MACE-MPA-0 (machine-learned potential) predicts that rhombohedral Zn4HgSTe4 (R3m) has a ΔHf of -0.43 eV/atom.